Simulation summary

Q: What does r²SCAN with spin–orbit coupling give for hole carriers in YIn3S6 [P2_1/m]?
A: The S at carrier concentration 1e+18 cm⁻³ and T = 600 K is 675 μV K⁻¹, the S at carrier concentration 1e+19 cm⁻³ and T = 600 K is 477 μV K⁻¹, the S at carrier concentration 1e+20 cm⁻³ and T = 600 K is 279 μV K⁻¹ and the S at carrier concentration 1e+21 cm⁻³ and T = 600 K is 84 μV K⁻¹.

Task: estimate the r²SCAN with spin–orbit coupling result for Sr2MgSbAs [Cmc2_1].
Answer: equilibrium electron-hole pair density of the undoped crystal at 600 K 5.7e+14 cm⁻³ and equilibrium electron-hole pair density of the undoped crystal at 900 K 5.3e+16 cm⁻³